DFT results

Formula	Symmetry	System	Method	Result
Au3PtSr2	R-3m	-	DFT-PBEsol	V/N 21.2 A^3/atom
SnTaV2	Cmcm	(001) biaxial strain, ε_∥ = -2.25%, ε_⊥ = 0	DFT-r2SCAN	computed E_gap 0.00 eV